Calculations on TiN in Fm-3m (in shear on (111) along [11-2], other stresses relaxed) with RPBE (remark: not checked against measurements; in r2SCAN an instability sets in before the peak) yield an engineering shear strain at peak shear stress of 42 %.

With PBEsol, we obtain for Co in P63/mmc (in shear on (0001) along [2-1-10], other stresses relaxed) (remark: not checked against measurements; in PBEsol an instability sets in before the peak) an engineering shear strain at peak shear stress of 14.9 %.

Calculations on RuO₂ in P4₂/mnm, no. 136 (rutile-type, [001] shear of (010) planes, otherwise stress-free) with PBEsol (remark: not checked against measurements; in r2SCAN an instability sets in before the peak; the crystal gives way abruptly) yield an engineering shear strain at peak shear stress of 26.1 %.

With r2SCAN, we obtain for Mo₃Si in Pm3̄n, no. 223 (Cr₃Si structure, sheared on the (001) plane in the [110] direction, all other stresses zero) (remark: not checked against measurements) an engineering shear strain at peak shear stress of 28 %.